revPBE+D3(BJ) run on rhombohedral Sb (space group R-3m) (remark: doubtful) finished: density of states within about 0.4 eV of the Fermi level = 0.210 states/eV per atom
rSCAN run on WSiC2 (space group P3m1), neutral C vacancy (next to 4 W), 32-atom cell finished: density of states within about 0.4 eV of the Fermi level = 0.272 states/eV per atom
PBE+D3(BJ) run on Si7C4Ge3 (space group R3m), P substituting for C (site 4 of 4), 25% P finished: density of states within about 0.4 eV of the Fermi level = 0.273 states/eV per atom
GGA-PBE run on FeNi5O6 (iron nickel oxide) (space group C2/m), Cu_Ni center (site 1 of 3), on 1 of 10 sublattice sites (remark: not the ground state; doubtful) finished: density of states within about 0.4 eV of the Fermi level = 0.594 states/eV per atom, spin polarisation near the Fermi level = -33.45 %, net spin moment of the cell = 25.12 μB
r2SCAN meta-GGA run on Ni3Au3Sn2 (space group R-3m), Zn substituting for Au (8-fold site), 8.33% Zn finished: density of states within about 0.4 eV of the Fermi level = 0.453 states/eV per atom
PW91 run on TaGe2 (space group P6222) finished: density of states within about 0.4 eV of the Fermi level = 0.334 states/eV per atom
GGA-PBEsol run on Si2CGe (space group Pmn21), Al_Si center (4-fold site), on 1 of 16 sublattice sites finished: density of states within about 0.4 eV of the Fermi level = 0.141 states/eV per atom
GGA-PBE run on CsTeSeO6 (space group Imma), neutral Cs vacancy, 36-atom cell finished: density of states within about 0.4 eV of the Fermi level = 0.102 states/eV per atom
TPSS run on RbCu4S3 (space group P4/mmm), neutral S interstitial, 32-atom cell (remark: doubtful) finished: density of states within about 0.4 eV of the Fermi level = 0.398 states/eV per atom
AM05 run on ordered Si0.5Ge0.4Sn0.1 (space group R3m), Sb_Ge center (next to 4 Si), Sb doping level: 25% finished: density of states within about 0.4 eV of the Fermi level = 0.351 states/eV per atom
GGA-PBE run on B2 NiAl, In_Al center, on 1 of 16 sublattice sites finished: density of states within about 0.4 eV of the Fermi level = 0.446 states/eV per atom
r2SCAN meta-GGA run on TiMoN2 (titanium molybdenum nitride) (space group P-6m2), neutral Vac_N center, 36-atom simulation cell finished: density of states within about 0.4 eV of the Fermi level = 0.366 states/eV per atom